We ran PBE on a 2D sheet of MoTe₂ (molybdenum(IV) telluride) (in-plane strain: -1%, biaxial) and found that its frequency of the lowest Γ-point optical mode (negative values denote imaginary frequencies) is 114.7 cm-1.
When AlSb (aluminium antimonide) in Pmmn is calculated with PBE, the cell parameter a is 4.052 Å, the cell length b is 5.683 Å, the lattice parameter c is 4.135 Å, the density ρ is 5.189 g/cc, the mean nearest-neighbour distance is 2.872 Å and the smallest first-neighbour distance of aluminum is 2.872 Å. Experimentally, AlSb (cubic, F-43m) has a density of 4.26 g/cm³ (298 K).
We ran PBEsol on Li2VSe2 in P-4m2 and found that its electronic density of states near the Fermi level (within about 0.2 eV) is 0.456 states/eV per atom, its spin polarisation near the Fermi level is 94.52 % and its largest local spin magnetic moment μ_spin is 2.483 μ_B.
We ran MEAM (force field) on intermetallic MnFeCo₂Ni₄ in Pmm2 and found that its bulk modulus B is 193 GPa.